Calculated properties

C on O's site with added H near the interface of amorphous HfO2 on amorphous InGaZn4O7, 3.7 Å into the amorphous InGaZn4O7 from interface 1 | HSE06 (remark: one site in one model; includes a wider rearrangement of the stack; an unsure charge correction; the passivant doesn't stay bonded at the defect; binding against interstitial H probably comes from the glass's unlike sites, not an attraction; not checked against measurements) | hydrogen binding energy with respect to interstitial H 5.8 Å into amorphous InGaZn4O7 (positive = bound), Fermi level in the middle of the amorphous InGaZn4O7 band gap 1.02 eV